Simulation summary

| formula | system | theory | remark | result |
|---|---|---|---|---|
| short-circuited W(110)/Hf₀.₅Zr₀.₅O₂(001)/W(110) capacitor with a polar Pca2_1 film | 8 cation planes thick, ordered alloy, bcc W strained to fit the film, abrupt single-domain model, polarization counted from cubic fluorite, with 1 O added for each outermost cation at its top interface, polarized away from the top interface, planes counted from the interface that the polarization points away from | r2SCAN+rVV10 | not checked against measurements | plane-resolved DOS at E = EF in cation plane no. 1 0.032 per eV per cation; plane-resolved DOS at E = EF in cation plane no. 2 0.0016 per eV per cation; plane-resolved DOS at E = EF in cation plane no. 3 0.00010 per eV per cation; plane-resolved DOS at E = EF in cation plane no. 4 1.2e-05 per eV per cation; plane-resolved DOS at E = EF in cation plane no. 5 4.9e-05 per eV per cation; plane-resolved DOS at E = EF in cation plane no. 6 0.00062 per eV per cation |
| a shorted capacitor of polar (Pca21) Hf0.5Zr0.5O2 (001) between Ti-ended TiN(111) electrodes | 8 cation planes thick, ordered alloy, rock-salt TiN strained to fit the film, abrupt single-domain model, polarization counted from cubic fluorite, with 1/2 N added for each outermost cation at its top interface, polarized toward the top interface, planes counted from the interface that the polarization points away from | r2SCAN+rVV10 | not checked against measurements | plane-resolved DOS at E = EF in cation plane no. 1 0.23 per eV per cation; plane-resolved DOS at E = EF in cation plane no. 2 0.014 per eV per cation; plane-resolved DOS at E = EF in cation plane no. 3 0.0023 per eV per cation; plane-resolved DOS at E = EF in cation plane no. 4 0.0012 per eV per cation; plane-resolved DOS at E = EF in cation plane no. 5 0.0074 per eV per cation; plane-resolved DOS at E = EF in cation plane no. 6 0.094 per eV per cation |
| a shorted capacitor of polar (Pca21) Hf0.5Zr0.5O2 (111) between Ru(0001) electrodes | 6 cation planes thick, ordered alloy, hcp Ru strained to fit the film, abrupt single-domain model, polarization counted from cubic fluorite, with 1/2 O removed for each outermost cation at its top interface, polarized toward the top interface, planes counted from the interface that the polarization points away from | r2SCAN+rVV10 | not checked against measurements | plane-resolved DOS at E = EF in cation plane no. 1 0.095 per eV per cation; plane-resolved DOS at E = EF in cation plane no. 2 0.0057 per eV per cation; plane-resolved DOS at E = EF in cation plane no. 3 0.00032 per eV per cation; plane-resolved DOS at E = EF in cation plane no. 4 0.00035 per eV per cation; plane-resolved DOS at E = EF in cation plane no. 5 0.0088 per eV per cation; plane-resolved DOS at E = EF in cation plane no. 6 0.17 per eV per cation |
| a shorted capacitor of polar (Pca21) Hf0.5Zr0.5O2 (001) between Si-ended WSi2(001) electrodes | 8 cation planes thick, ordered alloy, tetragonal WSi2 strained to fit the film, abrupt single-domain model, polarization counted from cubic fluorite, polarized from bottom to top, with one O moved from the film's outermost layer into the electrode at the bottom interface, one per 53 Å², neutral cell, planes counted from the interface that the polarization points away from | r2SCAN+rVV10 | not checked against measurements | plane-resolved DOS at E = EF in cation plane no. 1 0.045 per eV per cation; plane-resolved DOS at E = EF in cation plane no. 2 0.0013 per eV per cation; plane-resolved DOS at E = EF in cation plane no. 3 0.00010 per eV per cation; plane-resolved DOS at E = EF in cation plane no. 4 1.1e-05 per eV per cation; plane-resolved DOS at E = EF in cation plane no. 5 2.5e-05 per eV per cation; plane-resolved DOS at E = EF in cation plane no. 6 0.00032 per eV per cation |
| a shorted capacitor of wurtzite Al0.67Sc0.33N (0001) between W(110) electrodes | 8 cation planes thick, ordered alloy with zigzag chains of the rarer cation, bcc W strained to fit the film, abrupt single-domain model, planes counted from the interface that the polarization points away from | r2SCAN+rVV10 | not checked against measurements | plane-resolved DOS at E = EF in cation plane no. 1 0.047 per eV per cation; plane-resolved DOS at E = EF in cation plane no. 2 0.0047 per eV per cation; plane-resolved DOS at E = EF in cation plane no. 3 0.00064 per eV per cation; plane-resolved DOS at E = EF in cation plane no. 4 0.00010 per eV per cation; plane-resolved DOS at E = EF in cation plane no. 5 0.00023 per eV per cation; plane-resolved DOS at E = EF in cation plane no. 6 0.0011 per eV per cation |
| shorted MIM capacitor with a wurtzite Al₀.₆₇Sc₀.₃₃N(0001) dielectric and Pt(111) electrodes | 8 cation planes thick, ordered alloy with zigzag chains of the rarer cation, fcc Pt strained to fit the film, abrupt single-domain model, with 1/3 N added for each outermost cation at its top interface, polarized away from the top interface, planes counted from the interface that the polarization points away from | r2SCAN+rVV10 | not checked against measurements | plane-resolved DOS at E = EF in cation plane no. 1 0.013 per eV per cation; plane-resolved DOS at E = EF in cation plane no. 2 0.0040 per eV per cation; plane-resolved DOS at E = EF in cation plane no. 3 0.00036 per eV per cation; plane-resolved DOS at E = EF in cation plane no. 4 0.00012 per eV per cation; plane-resolved DOS at E = EF in cation plane no. 5 0.00038 per eV per cation; plane-resolved DOS at E = EF in cation plane no. 6 0.00082 per eV per cation |
| short-circuited Mo(110)/ZrO₂(001)/Mo(110) capacitor with a polar Pca2_1 film | 4 cation planes thick, bcc Mo strained to fit the film, abrupt single-domain model, polarization counted from cubic fluorite, polarity named as it started, planes counted from the interface that the polarization points away from | r2SCAN+rVV10 | not checked against measurements; the film didn't stay uniform, so its phase and any polarization are only the starting ones | plane-resolved DOS at E = EF in cation plane no. 1 0.095 per eV per cation; plane-resolved DOS at E = EF in cation plane no. 2 0.0064 per eV per cation; plane-resolved DOS at E = EF in cation plane no. 3 0.0068 per eV per cation; plane-resolved DOS at E = EF in cation plane no. 4 0.14 per eV per cation |
| a shorted capacitor of polar (Pca21) ZrO2 (001) between N-ended VN(111) electrodes | 8 cation planes thick, rock-salt VN strained to fit the film, abrupt single-domain model, polarization counted from cubic fluorite, planes counted from the interface that the polarization points away from | r2SCAN+rVV10 | not checked against measurements; the electrode is strained by up to 5.0%; an electrode reconstructed | plane-resolved DOS at E = EF in cation plane no. 1 0.0069 per eV per cation; plane-resolved DOS at E = EF in cation plane no. 2 0.00033 per eV per cation; plane-resolved DOS at E = EF in cation plane no. 3 2.2e-05 per eV per cation; plane-resolved DOS at E = EF in cation plane no. 4 1.9e-06 per eV per cation; plane-resolved DOS at E = EF in cation plane no. 5 9.1e-06 per eV per cation; plane-resolved DOS at E = EF in cation plane no. 6 0.00012 per eV per cation |
| short-circuited thin-film capacitor of (001)-oriented P4mm BaTiO₃ contacted by the RuO₂ planes of two SrRuO₃(001) electrodes | 17 cation planes thick, ending in BaO, cubic perovskite SrRuO3 strained to fit the film, abrupt single-domain model, with Sr in place of all the outermost cations at its top interface, polarized away from the top interface, planes counted from the interface that the polarization points away from | r2SCAN+rVV10 | not checked against measurements | plane-resolved DOS at E = EF in cation plane no. 1 0.034 per eV per cation; plane-resolved DOS at E = EF in cation plane no. 2 0.038 per eV per cation; plane-resolved DOS at E = EF in cation plane no. 3 0.0013 per eV per cation; plane-resolved DOS at E = EF in cation plane no. 4 0.0017 per eV per cation; plane-resolved DOS at E = EF in cation plane no. 5 3.2e-05 per eV per cation; plane-resolved DOS at E = EF in cation plane no. 6 9.4e-05 per eV per cation |
| a shorted capacitor of polar (Pca21) ZrO2 (111) between Si-ended NiSi2(111) electrodes | 6 cation planes thick, fluorite-type NiSi2 strained to fit the film, abrupt single-domain model, polarization counted from cubic fluorite, planes counted from the interface that the polarization points away from | r2SCAN+rVV10 | not checked against measurements; the electrode is strained by up to 5.6% | plane-resolved DOS at E = EF in cation plane no. 1 0.054 per eV per cation; plane-resolved DOS at E = EF in cation plane no. 2 0.0044 per eV per cation; plane-resolved DOS at E = EF in cation plane no. 3 0.00029 per eV per cation; plane-resolved DOS at E = EF in cation plane no. 4 0.00022 per eV per cation; plane-resolved DOS at E = EF in cation plane no. 5 0.0041 per eV per cation; plane-resolved DOS at E = EF in cation plane no. 6 0.060 per eV per cation |
| wurtzite-phase AlN (0001) layer between two grounded Ru (0001) contacts | 10 cation planes thick, hcp Ru strained to fit the film, abrupt single-domain model, planes counted from the interface that the polarization points away from | r2SCAN+rVV10 | not checked against measurements | plane-resolved DOS at E = EF in cation plane no. 1 0.0062 per eV per cation; plane-resolved DOS at E = EF in cation plane no. 2 0.00058 per eV per cation; plane-resolved DOS at E = EF in cation plane no. 3 5.7e-05 per eV per cation; plane-resolved DOS at E = EF in cation plane no. 4 6.3e-06 per eV per cation; plane-resolved DOS at E = EF in cation plane no. 5 1.2e-06 per eV per cation; plane-resolved DOS at E = EF in cation plane no. 6 5.9e-06 per eV per cation |
| a shorted capacitor of polar (Pca21) ZrO2 (001) between Pt(111) electrodes | 8 cation planes thick, fcc Pt strained to fit the film, abrupt single-domain model, polarization counted from cubic fluorite, planes counted from the interface that the polarization points away from | r2SCAN+rVV10 | not checked against measurements; the electrode is strained by up to 5.3%; an electrode reconstructed | plane-resolved DOS at E = EF in cation plane no. 1 0.027 per eV per cation; plane-resolved DOS at E = EF in cation plane no. 2 0.0017 per eV per cation; plane-resolved DOS at E = EF in cation plane no. 3 0.00014 per eV per cation; plane-resolved DOS at E = EF in cation plane no. 4 1.1e-05 per eV per cation; plane-resolved DOS at E = EF in cation plane no. 5 2e-05 per eV per cation; plane-resolved DOS at E = EF in cation plane no. 6 0.00030 per eV per cation |
| shorted MIM capacitor with a wurtzite Al₀.₆₇Sc₀.₃₃N(0001) dielectric and Mo(110) electrodes | 6 cation planes thick, ordered alloy with zigzag chains of the rarer cation, bcc Mo strained to fit the film, abrupt single-domain model, planes counted from the interface that the polarization points away from | r2SCAN+rVV10 | not checked against measurements | plane-resolved DOS at E = EF in cation plane no. 1 0.042 per eV per cation; plane-resolved DOS at E = EF in cation plane no. 2 0.0043 per eV per cation; plane-resolved DOS at E = EF in cation plane no. 3 0.00081 per eV per cation; plane-resolved DOS at E = EF in cation plane no. 4 0.0014 per eV per cation; plane-resolved DOS at E = EF in cation plane no. 5 0.012 per eV per cation; plane-resolved DOS at E = EF in cation plane no. 6 0.056 per eV per cation |
| slab of Pca2_1 HfO₂(111) in contact on both sides with the (111) surface of short-circuited aluminum electrodes | 6 cation planes thick, fcc Al strained to fit the film, abrupt single-domain model, polarization counted from cubic fluorite, planes counted from the interface that the polarization points away from | r2SCAN+rVV10 | not checked against measurements | plane-resolved DOS at E = EF in cation plane no. 1 0.050 per eV per cation; plane-resolved DOS at E = EF in cation plane no. 2 0.0028 per eV per cation; plane-resolved DOS at E = EF in cation plane no. 3 0.00018 per eV per cation; plane-resolved DOS at E = EF in cation plane no. 4 0.00029 per eV per cation; plane-resolved DOS at E = EF in cation plane no. 5 0.0061 per eV per cation; plane-resolved DOS at E = EF in cation plane no. 6 0.12 per eV per cation |
| shorted ferroelectric capacitor with P4mm BaTiO₃(001) meeting the terminal Rh plane of RhAl(001) at both interfaces | 16 cation planes thick, ending in TiO2 below and BaO above, CsCl-type RhAl strained to fit the film, abrupt single-domain model, polarized toward the top interface, reached by spontaneous reversal from the opposite polarity, planes counted from the interface that the polarization points away from | r2SCAN+rVV10 | not checked against measurements; the electrode is strained by up to 5.7% | plane-resolved DOS at E = EF in cation plane no. 1 0.16 per eV per cation; plane-resolved DOS at E = EF in cation plane no. 2 0.0061 per eV per cation; plane-resolved DOS at E = EF in cation plane no. 3 0.0095 per eV per cation; plane-resolved DOS at E = EF in cation plane no. 4 0.00016 per eV per cation; plane-resolved DOS at E = EF in cation plane no. 5 0.00053 per eV per cation; plane-resolved DOS at E = EF in cation plane no. 6 7e-06 per eV per cation |
| wurtzite-type AlN(0001) capacitor with C-terminated TaC(111) electrodes at zero bias | film thickness 8 cation planes, misfit strain taken up by rock-salt TaC, sharp interfaces, no domain walls, P directed away from the interface at plane 1 | r2SCAN+rVV10 | not checked against measurements | plane-resolved DOS at E = EF in cation plane no. 1 0.013 per eV per cation; plane-resolved DOS at E = EF in cation plane no. 2 0.00051 per eV per cation; plane-resolved DOS at E = EF in cation plane no. 3 3.6e-05 per eV per cation; plane-resolved DOS at E = EF in cation plane no. 4 6e-06 per eV per cation; plane-resolved DOS at E = EF in cation plane no. 5 5.9e-06 per eV per cation; plane-resolved DOS at E = EF in cation plane no. 6 4.4e-05 per eV per cation |